Computed values

r2SCAN meta-GGA run on KAg2BaO4 in P4/mmm, tetragonal finished: magnetization M = 0.00 μ_B/atom
r2SCANh run on ZnGaBS4 in P222 finished: theoretical direct gap Eg^dir = 3.14 eV, volumetric mass density = 3.58 g/cm3, signed distance to the hull of all other phases (positive above) = 77 meV atom⁻¹
r2SCAN meta-GGA run on Fe2ZrSb in Fm-3m, cubic finished: magnetization M = 0.00 μ_B/atom
HSEsol run on TlLaSe2 in R-3m finished: ΔEf = -1.59 eV atom⁻¹
r2SCAN+U fit to orders run on NiF3 in C2/c, monoclinic finished: magnon bandwidth from energy mapping = 233 meV, Weiss temperature θ from a fit to spin-configuration energies = 278 K, spin-wave stiffness constant from a fit to the energies of magnetic configurations = 342 meV Å²
r2SCAN+rVV10 run on perovskite CaHfO3 finished: ΔEf = -3.71 eV atom⁻¹ [measured: formation enthalpy = -433 kcal/mol (298 K)]
r2SCAN meta-GGA run on DyPd2In in Fm-3m finished: ΔEf = -0.89 eV atom⁻¹
r2SCAN meta-GGA run on Cs3HoO3 in C2/m (remark: 4f moments left out) finished: magnetization M = 0.00 μ_B/atom
r2SCAN+rVV10 run on InSnTe in R-3m, rhombohedral finished: average volume per atom = 35.8 Å3/atom
r2SCAN meta-GGA run on CeYSc2O6 in Pmn21, orthorhombic (remark: the magnetic order is undecided) finished: magnetization M = 0.00 μ_B/atom
r2SCAN+rVV10 run on NaCaV2Se4 in P2/m, monoclinic (remark: the magnetic order is undecided) finished: site magnetic moment (max.) = 2.34 Bohr magnetons, saturation magnetisation μ_0M_s = 0.35 T, absolute DOS spin polarization at EF = 100 %, energy of the lowest non-ferromagnetic order relative to the ferromagnetic state = 1 meV per magnetic atom
r2SCAN+U run on Sc3V2F15 in Amm2, orthorhombic finished: average volume per atom = 15.8 Å3/atom
DFT (PBE) run on ordered In0.5Al0.5S in C2/c, monoclinic finished: average volume per atom = 26.3 Å3/atom
r2SCAN meta-GGA run on LaBC5 in I-4m2, tetragonal finished: average volume per atom = 8.5 Å3/atom
DFT (PBE) run on Cs6CaP2Te in R-3m, rhombohedral finished: average volume per atom = 54.2 Å3/atom
r2SCAN meta-GGA run on Sr3Si2O7 in I4/mmm, tetragonal finished: shear elastic modulus = 103.7 GPa, E-modulus = 258 GPa